DFT results

Calculations on Ba3Ge4Ta6O26 [P-62m, no. 189] with DFT-r2SCAN yield an E_form of -2.82 eV/atom.

With r²SCAN+rVV10, we obtain for Na4CuAuAs2 [C2/m, no. 12] an E_form of -0.51 eV/atom.

Calculations on Ca3GeN [Pnma, no. 62] with r²SCAN+rVV10 yield an E_form of -0.90 eV/atom.

Calculations on Tl2In2Te3 [R-3m, no. 166] with r²SCAN+rVV10 yield an E_form of -0.36 eV/atom.

Calculations on RbHIBr [R3m, no. 160] with r²SCANh yield an E_form of -0.99 eV/atom.

With DFT-r2SCAN, we obtain for LiGeCl3 [R-3, no. 148] an E_form of -1.32 eV/atom.

With DFT-r2SCAN, we obtain for LaAgBi2 [P4/nmm, no. 129] an E_form of -0.68 eV/atom.

Calculations on CaIn3 [Pm-3m, no. 221] with DFT-r2SCAN yield an E_form of -0.41 eV/atom.

Calculations on BaAgCuS2 [P3m1, no. 156] with DFT-r2SCAN yield an E_form of -0.99 eV/atom.

With r²SCAN+rVV10, we obtain for Y2C2HCl [Cm, no. 8] an E_form of -1.02 eV/atom.

Calculations on layered perovskite KLaTiO4 with DFT-HSE06 yield an E_form of -3.10 eV/atom.

Calculations on NbSbO4Cl2 [Pm] with r²SCAN+rVV10 yield an E_form of -1.88 eV/atom.

With r²SCAN+rVV10, we obtain for Tl4Ta2Se11 [P-1, no. 2] an E_form of -0.56 eV/atom.

Calculations on Au2GaAl3 [Pn-3m, no. 224] with DFT-r2SCAN yield an E_form of -0.42 eV/atom.

Calculations on BaIn2Sb2 [P-6m2, no. 187] with r²SCAN+rVV10 yield an E_form of -0.64 eV/atom.

With r²SCAN+rVV10, we obtain for In2SeS [R3m] an E_form of -0.67 eV/atom.

Calculations on Sc3AgBe3Si2 [P-62m, no. 189] with DFT-r2SCAN yield an E_form of -0.48 eV/atom.

Calculations on PbNbS2 [P-6m2, no. 187] with DFT-r2SCAN yield an E_form of -0.99 eV/atom.

Calculations on AuCdSn [F-43m, no. 216] with DFT-r2SCAN yield an E_form of -0.20 eV/atom.

With r²SCAN+rVV10, we obtain for beryllium difluoride [I-43m, no. 217] an E_form of -3.49 eV/atom. In the lab, BeF2 (quartz type, P3121) shows a formation enthalpy of -1026.8 kJ/mol (298 K).

With DFT-r2SCAN, we obtain for Ca13Mg8Te7O42 [R3, no. 146] an E_form of -2.50 eV/atom.

Calculations on Sr2Hg [Pnma, no. 62] with DFT-r2SCAN yield an E_form of -0.40 eV/atom.

With r²SCAN+rVV10, we obtain for TeOF2 [P212121] an E_form of -1.84 eV/atom.

Calculations on Cr2Se2IBr [Pmmm] with r²SCAN+rVV10 yield an E_form of -0.82 eV/atom.

Calculations on CsNaRhH5 [Pmm2, no. 25] with DFT-r2SCAN yield an E_form of -0.30 eV/atom.

With DFT-r2SCAN, we obtain for HfTa15O35 [Pm, no. 6] an E_form of -2.95 eV/atom.

With DFT-PBE, we obtain for CsMo3S3 [P6_3/m, no. 176] an E_form of -0.85 eV/atom.

Calculations on Rb7NbAs4 [Pmn2_1, no. 31] with r²SCAN+rVV10 yield an E_form of -0.60 eV/atom.

With DFT-r2SCAN, we obtain for TaNbB2O8 [I-4m2, no. 119] an E_form of -2.86 eV/atom.

With DFT-r2SCAN, we obtain for Ti4Ru5Sb2 [P3m1] an E_form of -0.72 eV/atom.

With DFT-r2SCAN, we obtain for CuZnAl3Sb4 [P-42m] an E_form of -0.08 eV/atom.

With rev-vdW-DF2, we obtain for HfClF3 [P2_1/m, no. 11] an E_form of -3.34 eV/atom.